| crystal | case | functional | remark | r(Si–F) (newly formed bond, product) [angstrom] | r(O–H) (newly formed bond, product) [angstrom] |
|---|---|---|---|---|---|
| a-SiO2 with 4.1 surface OH sites per nm² | etch step (*O)2SiCl2 + HF(g) → (*O)SiCl2F + *OH (HF breaking the Si-O back bond; once the site has reacted with 1 HCl), central Si with r(Si–O) = 1.60, 1.61 Å and r(Si–Cl) = 2.02, 2.04 Å before reaction, scissile bond 1.61 Å, A_cell = 1.45 nm² | r2SCAN+rVV10 | one patch of a glass that a learned potential made; one site of one small amorphous model; the surface is metastable, as it has a lower form | 1.58 | 0.97 |